First-principles data

Task: estimate the r2SCAN result for the (131) surface plane of monoclinic manganese nitride Mn₆N (C2/m).
Answer: adsorption energy E_ads of O at the r2SCAN level -1.62 eV, adsorption energy E_ads of C at the r2SCAN level 0.96 eV and E_ads(C) − E_ads(O) (r2SCAN) 2.59 eV

Task: estimate the r2SCAN result for the (110) surface plane of cubic intermetallic Fe₉Co₇ (Pm3̄m).
Answer: adsorption energy E_ads of O at the r2SCAN level -1.08 eV, adsorption energy E_ads of N at the r2SCAN level -0.84 eV and E_ads(N) − E_ads(O) (r2SCAN) 0.236 eV

Q: What does r2SCAN give for the (011) surface of Co6Ge2B (Amm2)?
A: The adsorption energy E_ads of O at the r2SCAN level is 0.01 eV, the adsorption energy E_ads of N at the r2SCAN level is -0.08 eV and the E_ads(N) − E_ads(O) (r2SCAN) is -0.085 eV.

Task: estimate the r2SCAN result for the (104) surface of Fe3Pt4Cu (P4/mmm).
Answer: adsorption energy E_ads of O at the r2SCAN level -0.29 eV, adsorption energy E_ads of N at the r2SCAN level 0.06 eV and E_ads(N) − E_ads(O) (r2SCAN) 0.357 eV

Q: What does r2SCAN give for the (210) surface plane of orthorhombic tantalum nickel phosphide TaNiP (Pnma)?
A: The adsorption energy E_ads of O at the r2SCAN level is -0.92 eV, the adsorption energy E_ads of C at the r2SCAN level is 2.11 eV and the E_ads(C) − E_ads(O) (r2SCAN) is 3.031 eV.

Q: What does r2SCAN give for the (001) surface plane of tetragonal scandium copper antimonide Sc₂CuSb₄ (P4̄m2)?
A: The adsorption energy E_ads of O at the r2SCAN level is -0.483 eV.

Task: estimate the r2SCAN result for the (010) surface plane of orthorhombic zirconium lead carbide Zr₃PbC (Cmcm).
Answer: adsorption energy E_ads of O at the r2SCAN level -2.779 eV

Task: estimate the r2SCAN result for the (0001) surface plane of hexagonal intermetallic Pt₂Sn₃ (P6₃/mmc) (slab: large).
Answer: adsorption energy E_ads of O at the r2SCAN level 1.26 eV, CO adsorption energy using the regularized-restored SCAN (r²SCAN) functional -0.41 eV and r2SCAN adsorption energy of O relative to that of CO 1.666 eV

Task: estimate the r2SCAN result for the (100) surface plane of cubic yttrium zirconium nitride YZr₃N₄ (Pm3̄m).
Answer: adsorption energy E_ads of O at the r2SCAN level -1.708 eV

Task: estimate the r2SCAN result for the (103) surface plane of orthorhombic dysprosium nickel phosphide DyNi₅P₂ (Immm).
Answer: adsorption energy E_ads of O at the r2SCAN level -0.77 eV, adsorption energy E_ads of N at the r2SCAN level -0.11 eV and E_ads(N) − E_ads(O) (r2SCAN) 0.664 eV

Task: estimate the r2SCAN result for the (112) surface plane of orthorhombic tungsten cobalt boride WCo₂B₄ (Immm).
Answer: adsorption energy E_ads of O at the r2SCAN level -0.761 eV

Q: What does r2SCAN give for the (112) surface plane of tetragonal ScCo₂Ni₂InSn₂ (P4̄m2) (slab: large)?
A: The adsorption energy E_ads of O at the r2SCAN level is -1.08 eV.

Task: estimate the r2SCAN result for the (001) surface plane of tetragonal tantalum molybdenum carbide Ta₄MoC₄ (I4/m).
Answer: adsorption energy E_ads of O at the r2SCAN level -1.30 eV, adsorption energy E_ads of C at the r2SCAN level 0.46 eV and E_ads(C) − E_ads(O) (r2SCAN) 1.75 eV

Q: What does r2SCAN give for the (001) surface of Cu2MnGeSe4 (I-42m) (slab: large)?
A: The adsorption energy E_ads of O at the r2SCAN level is 1.98 eV, the OOH adsorption energy using the regularized-restored SCAN (r²SCAN) functional is 4.28 eV and the r2SCAN adsorption energy of O relative to that of OOH is -2.30 eV.

Task: estimate the r2SCAN result for the (112̄0) surface plane of rhombohedral intermetallic Ti₃MnCo₄ (R3̄m).
Answer: adsorption energy E_ads of O at the r2SCAN level -2.60 eV

Task: estimate the r2SCAN result for the (010) surface of Ag2SiTe2Se (Imm2) (slab: large).
Answer: adsorption energy E_ads of O at the r2SCAN level 0.204 eV

Task: estimate the r2SCAN result for the (211) surface of ZrFeCo (Imma).
Answer: adsorption energy E_ads of O at the r2SCAN level -3.101 eV

Q: What does r2SCAN give for the (312) surface plane of orthorhombic Ti₄GeSi₇ (I2₁2₁2₁)?
A: The adsorption energy E_ads of O at the r2SCAN level is -1.924 eV.

Task: estimate the r2SCAN result for Ta6AlSb (Pm-3).
Answer: adsorption energy E_ads of O at the r2SCAN level -3.091 eV

Q: What does r2SCAN give for the (10-12) surface of FeCo4Al (P3m1) (slab: large)?
A: The adsorption energy E_ads of O at the r2SCAN level is -0.918 eV.

Task: estimate the r2SCAN result for MgTi5N6 (C2/m).
Answer: adsorption energy E_ads of O at the r2SCAN level -0.50 eV

Task: estimate the r2SCAN result for the (100) surface of Pr2MoC2 (P42/mnm) (slab: large).
Answer: adsorption energy E_ads of O at the r2SCAN level -3.20 eV

Q: What does r2SCAN give for the (110) surface plane of cubic copper zirconium oxide Cu₆ZrO₈ (Fm3̄m)?
A: The adsorption energy E_ads of O at the r2SCAN level is 2.62 eV, the OH adsorption energy using the regularized-restored SCAN (r²SCAN) functional is 0.57 eV and the r2SCAN adsorption energy of O relative to that of OH is 2.04 eV.

Q: What does r2SCAN give for the (101̄0) surface plane of TiMn₂ Laves phase?
A: The adsorption energy E_ads of O at the r2SCAN level is -2.92 eV, the adsorption energy E_ads of N at the r2SCAN level is -2.46 eV and the E_ads(N) − E_ads(O) (r2SCAN) is 0.466 eV.

Q: What does r2SCAN give for the (11-21) surface of Y3Ni2In3 (P-62m)?
A: The adsorption energy E_ads of O at the r2SCAN level is -2.363 eV.

Task: estimate the r2SCAN result for the (010) surface of BaCoO2 (Cmcm) (slab: large).
Answer: adsorption energy E_ads of O at the r2SCAN level 0.56 eV

Task: estimate the r2SCAN result for the (0001) surface plane of hexagonal intermetallic Mg₅Hf₃ (P6̄m2) (slab: large).
Answer: adsorption energy E_ads of O at the r2SCAN level -2.029 eV

Q: What does r2SCAN give for the (31-3) surface of Mn2Pd5Au5 (C2/m) (slab: large)?
A: The adsorption energy E_ads of O at the r2SCAN level is 1.22 eV.

Q: What does r2SCAN give for the (103) surface plane of tetragonal uranium cobalt germanide UCo₂Ge₂ (I4/mmm) (slab: large)?
A: The adsorption energy E_ads of O at the r2SCAN level is -1.06 eV.

Q: What does r2SCAN give for the (210) surface of MnNiAs (Pnma) (slab: large)?
A: The adsorption energy E_ads of O at the r2SCAN level is 0.17 eV.